First-principles data

Crystal; Symmetry; Case; observed; Theory; Remark; Result
LaTiO₃; R3̄c; O-site Cl, substituted fraction x = 1/18; -; PBEsol; -; substitution energy 4.30 eV
MgHfZr6; P4/mmm; neutral Zr-on-Hf antisite, 32-atom cell, from the pure elements; -; r2SCAN-L; doubtful: it includes the strain energy of another functional's geometry; formation energy 0.02 eV
TiAgAl2; P4mm; (110) surface, 10.5 Å film; -; rev-vdW-DF2; -; density of states within about 0.2 eV of the Fermi level 0.643 states/eV per atom
Ti₅Ni₇; P3̄m1; -; -; r2SCAN+rVV10; -; density of states within about 0.4 eV of the Fermi level 1.175 states/eV per atom
KHS; R3m; K-site Sr, substituted fraction x = 1/12; -; MS0; doubtful: it includes the strain energy of another functional's geometry; substitution energy 0.87 eV
InBr₂ (001) surface; Pnna; 5.2 Å thick film; -; r2SCAN+SOC; -; theoretical band gap 3.37 eV
CoAl (112̄0) surface; P3m1; 8.0 Å thick film; bulk CoAl (Pm-3m): band gap 0 eV (metallic, no gap); HSE06; -; theoretical band gap 0.00 eV
Cr3Si-type Mo₃Pt; -; Mo-site Pd, x_Pd = 2.08%; -; r2SCAN; doubtful; density of states within about 0.4 eV of the Fermi level 0.959 states/eV per atom
YMn₂GeSi; -; (100) film, around 8 angstroms thick, outermost manganese swapped out for chromium; -; HSE06; -; magnetic moment 1.50 μB/atom
Rb₂Li₄Ac₂BiSb₃; Cm; -; -; r2SCAN; -; bulk modulus 25 GPa
Sc7Ga5Ge6O30; P1; -; -; PBEsol; -; theoretical band gap 3.27 eV
LaZnIn; P31m; Zn-site Al (next to 3 In and 6 La), substituted fraction x = 1/9; -; r2SCAN; -; "lattice constant a 7.592 Å; lattice constant c 4.552 Å; mean distance from the doped site to its 9 nearest neighbours 3.138 Å; change in volume per atom 0.685 %"
Ca₃PdGa₃Ge₂; P31m; -; -; HSE06; -; density of states within about 0.4 eV of the Fermi level 0.286 states/eV per atom
4Hb-TaSe2; P63/mmc; Au substituting for Ta (site 1 of 2), 25% Au; -; LDA; -; density of states within about 0.4 eV of the Fermi level 0.645 states/eV per atom
Ag₄Zn; C2/m; Zn-site Cu, substituted fraction x = 1/7; -; HSE06; -; substitution energy 0.29 eV
Mg2SnSiN4; I-4; Sb substituting for Si, under -1.5% of biaxial strain in the (001) plane, 1 in 4; -; AM05; doubtful: it includes the strain energy of another functional's geometry; substitution energy 5.29 eV
SrLa2Mg3Pd6Hg3; F222; -; -; AM05; doubtful: it includes the strain energy of another functional's geometry; formation energy -0.56 eV/atom
TlSnCl₃; P1̄; neutral Sn self-interstitial, relative to the pure elements, supercell of 30 atoms; -; r2SCAN+rVV10; -; formation energy 1.57 eV
Ir₃Cu; P4/mmm; -; -; r2SCAN; -; density of states within about 0.4 eV of the Fermi level 0.772 states/eV per atom
In₃P₂As; P1; P-site S (site 1 of 3), substituted fraction x = 1/12; -; r2SCAN; -; "lattice constant a 5.995 Å; lattice constant b 7.336 Å; lattice constant c 8.475 Å; mean distance from the doped site to its 4 nearest neighbours 2.663 Å; change in volume per atom 1.077 %"
CdHg3Zn4Te8; Pmm2; -; -; HSE06; -; "theoretical widest gap near the Fermi level 1.026 eV; theoretical gap between filled and empty levels 1.026 eV"
Sr₂Cu₂ZnO₂S₂ (100) surface; I4/mmm; 6.0 Å thick film; -; r2SCAN; -; theoretical smallest direct gap 0.655 eV
SrSiO3; Pm-3m; Ti substituting for Sr, 1 in 8; -; PBEsol; -; "net spin moment of the cell 1.926 μB; largest spin moment on one atom 1.358 μB"
Y₂ScRh₃; -; (010) film, around 14 Å thick, {110} surface in the parent cubic setting, substitutional Ir on the outermost Rh sites; -; optB88-vdW; -; density of states within about 0.2 eV of the Fermi level 0.553 states/eV per atom
Cs2ThCl6; Fm-3m; (111) surface, 6.2 Å film; -; HSEsol; -; electron affinity 1.41 eV
Nb5Ru6Pt; Immm; -; -; SevenNet-0 (machine-learned potential); -; bulk modulus 217 GPa
Ti₂Pd₃In; P3̄m1; Pd-site Au (next to 1 In, 6 Pd and 7 Ti), substituted fraction x = 1/18; -; r2SCAN+rVV10; -; density of states within about 0.4 eV of the Fermi level 0.836 states/eV per atom
SnAu; Pm-3m; (110) surface, 7.4 Å film; -; PBEsol+D3(BJ); -; density of states within about 0.2 eV of the Fermi level 0.450 states/eV per atom
Ca₆Sc₂N₂BiSb₃; C2; -; -; GAM; -; volume 25.7 Å³/atom
TiPt₅Au₃; Imm2; -; -; SevenNet-0 (machine-learned potential); -; "transverse speed of sound in a polycrystal 1.293 km/s; elastic Debye temperature 172.7 K"
KLi₂LuSb₂ (112̄0) surface; P3̄m1; 11.5 Å thick film; -; HSE06; -; electron affinity 2.62 eV
ordered Hf₀.₅Zr₁.₅N; Cmmm; -; -; r2SCAN; -; "lattice constant a 7.594 Å; lattice constant b 7.661 Å; lattice constant c 6.578 Å"